Computed values

Formula, Space group, Case, Functional, Remark, ΔE relative to the B1 phase [meV per atom]
lead monoselenide (PbSe), "I4/mmm, No. 139", -, LDA, -, 1.35
yttrium monoantimonide (YSb), "F-43m, No. 216", -, LDA, doubtful: it includes the strain energy of another functional's geometry, 662.1
zinc blende niobium(III) nitride, -, -, PET-OMat-S (machine-learned potential), -, 188.8
wurtzite CdTe, P63mc, -, PBEsol, -, -122.8
wurtzite AlN, P63mc, -, PBEsol, doubtful, -103.6
zinc blende muriate of potash, -, -, r2SCAN, doubtful: it includes the strain energy of another functional's geometry, 140.0
germanium(II) sulfide (GeS), "F-43m, No. 216", -, rVV10, -, 267.7
wurtzite magnesium monoxide, -, -, WC, doubtful: it includes the strain energy of another functional's geometry, 114.8
samarium(II) telluride (SmTe), "P63/mmc, No. 194", from an initial WZ structure, PBE, doubtful: it includes the strain energy of another functional's geometry, 165.4
CsBr, P63/mmc, -, PBE+D4+SOC, doubtful: it includes the strain energy of another functional's geometry, 65.38
wurtzite indium monoantimonide, -, from an initial WZ structure, PBEsol, -, -72.02
germanium(II) selenide (GeSe), "Ibam, No. 72", -, LDA, doubtful: it includes the strain energy of another functional's geometry, 123.5
AsTe, "F-43m, No. 216", -, PET-OMAD-S (machine-learned potential), -, 499.6
NaI, I41/amd, -, PBE+D3(BJ), -, 150.7
lithium chloride (LiCl), "P63mc, No. 186", -, PBE+D3, -, 21.51
hafnium(IV) carbide (HfC), "P-6m2, No. 187", -, PBE, -, 785.5
zinc blende strontium monoxide, "F-43m, No. 216", -, LDA, -, 219.7
HfN, P-6m2, -, PET-MAD-S 1.6 (machine-learned potential), -, 356.2
lithium fluoride (LiF), "F-43m, No. 216", -, PBE, -, 5.42
scandium(III) nitride (ScN), "P63/mmc, No. 194", -, rev-vdW-DF2, -, 345.3
GeTe, P63mc, -, r2SCAN+rVV10, -, 170.2
zinc blende vanadium(III) nitride, "F-43m, No. 216", -, GFN1-xTB (tight binding), -, 399.6
BaS, F-43m, -, PBE, -, 229.2
silver monochloride (AgCl), "P63mc, No. 186", -, PBEsol, -, 14.71